{"formula": "wurtzite AlN with silicon substituted on 6.25% of cation sites and a compensating cation-vacancy concentration of 2.08% of cation sites", "case": "(0001)-oriented film at 0% biaxial strain, single Al44Si3N48 special quasirandom structure, lowest unconstrained polarization-switching path found for 48 formula units", "xc": "DFT-r2SCAN", "remark": "not checked against measurements", "transition-state energy for polarization switching, relative to the initial polar state [meV per formula unit]": 68.0}
{"formula": "wurtzite GaN with Sr on 4.17% of the cation sites and Ti on 4.17% of the cation sites", "case": "stress-free, one quasi-random Ga44Sr2Ti2N48 cell, uniform polarization reversal through the layered hexagonal structure", "xc": "r2SCAN+rVV10", "remark": "not checked against measurements", "transition-state energy for polarization switching, relative to the initial polar state [meV per formula unit]": 440.8, "energy difference between the reversed and initial states at fixed dopant positions [meV per formula unit]": 4.1, "c-axis spontaneous polarization, half the polarization change on switching [μC cm⁻²]": 130.8}
{"formula": "polar orthorhombic (Pca21) ZrO2 with Be on 3.12% of the cation sites and compensating vacancies on 1.56% of the O sites", "case": "(111) film at 0% biaxial strain, one quasi-random Zr31BeO63 cell, uniform polarization reversal through the tetragonal structure", "xc": "HSE06 on r2SCAN+rVV10 geometries", "remark": "not checked against measurements", "transition-state energy for polarization switching, relative to the initial polar state [meV per formula unit]": 20.6}
{"formula": "wurtzite ZnO with indium substituted on 12.5% of cation sites and a compensating cation-vacancy concentration of 6.25% of cation sites", "case": "no applied stress, one quasirandom Zn39In6O48 supercell, single-domain homogeneous reversal by way of the h-BN-type structure", "xc": "DFT-PBEsol", "remark": "not checked against measurements", "transition-state energy for polarization switching, relative to the initial polar state [meV per formula unit]": 64.6, "energy difference between the reversed and initial states at fixed dopant positions [meV per formula unit]": 7.4, "c-axis spontaneous polarization, half the polarization change on switching [μC cm⁻²]": 68.0}
{"formula": "La-substituted polar orthorhombic HfO2 with La on 6.25% of cation sites and 1.56% of the O sites vacant to compensate it", "case": "(001)-oriented film at +3% biaxial strain, single Hf30La2O63 special quasirandom structure, lowest unconstrained polarization-switching path found for 32 formula units", "xc": "DFT (LDA)", "remark": "not checked against measurements", "transition-state energy for polarization switching, relative to the initial polar state [meV per formula unit]": 36.5}
{"formula": "polar orthorhombic (Pca21) HfO2 with Sc on 3.12% of the cation sites and P on 3.12% of the cation sites", "case": "stress-free, one quasi-random Hf30ScPO64 cell, uniform polarization reversal through the tetragonal structure", "xc": "DFT-PBEsol", "remark": "not checked against measurements; the tetragonal structure is distorted", "transition-state energy for polarization switching, relative to the initial polar state [meV per formula unit]": 46.9, "energy difference between the reversed and initial states at fixed dopant positions [meV per formula unit]": -0.1, "c-axis spontaneous polarization, half the polarization change on switching [μC cm⁻²]": 48.9}
{"formula": "In-substituted polar orthorhombic ZrO2 with In on 6.25% of cation sites and 1.56% of the O sites vacant to compensate it", "case": "(001) film with εxx = εyy = -2% in the film plane, one Zr30In2O63 SQS supercell, homogeneous reversal, former spacer layers carrying the polarization afterwards and former polar layers acting as spacers", "xc": "DFT-r2SCAN", "remark": "not checked against measurements", "transition-state energy for polarization switching, relative to the initial polar state [meV per formula unit]": 37.5, "energy difference between the reversed and initial states at fixed dopant positions [meV per formula unit]": 13.7, "c-axis spontaneous polarization, half the polarization change on switching [μC cm⁻²]": 54.0}
{"formula": "polar orthorhombic Hf0.5Zr0.5O2 (space group Pca2₁)", "case": "-1% biaxially strained (011) film, disorder represented by a single Hf16Zr16O64 SQS, concerted polarization flip via Pbcm as the oxygens pass between cations from one side of their plane to the other", "xc": "DFT-r2SCAN", "remark": "not checked against measurements", "transition-state energy for polarization switching, relative to the initial polar state [meV per formula unit]": 161.6, "c-axis spontaneous polarization, half the polarization change on switching [μC cm⁻²]": 67.3}
{"formula": "(Be, Ti)-codoped w-AlN with Be on 8.33% and Ti on 8.33% of cation sites", "case": "unstressed, one Al40Be4Ti4N48 SQS, +P to −P along the lowest unconstrained path located, 48 f.u. switched", "xc": "r2SCAN+rVV10", "remark": "not checked against measurements", "transition-state energy for polarization switching, relative to the initial polar state [meV per formula unit]": 75.2}
{"formula": "wurtzite ZnO with Be on 8.33% of the cation sites", "case": "(0001) film at +1% biaxial strain, one quasi-random Zn44Be4O48 cell, uniform polarization reversal through the layered hexagonal structure", "xc": "HSE06 on r2SCAN+rVV10 geometries", "remark": "not checked against measurements", "transition-state energy for polarization switching, relative to the initial polar state [meV per formula unit]": 224.6}
{"formula": "wurtzite AlN with Mg on 8.33% of the cation sites and Zr on 8.33% of the cation sites", "case": "(0001) film at +2% biaxial strain, one quasi-random Al40Mg4Zr4N48 cell, lowest unconstrained path found for polarization reversal in 48 formula units", "xc": "r2SCAN+rVV10", "remark": "not checked against measurements", "transition-state energy for polarization switching, relative to the initial polar state [meV per formula unit]": 70.8}
{"formula": "(Ca, Ge)-codoped w-GaN with Ca on 25% and Ge on 25% of cation sites", "case": "unstressed, one Ga24Ca12Ge12N48 SQS, +P to −P along the lowest unconstrained path located, 48 f.u. switched", "xc": "DFT-r2SCAN", "remark": "not checked against measurements", "transition-state energy for polarization switching, relative to the initial polar state [meV per formula unit]": 60.7}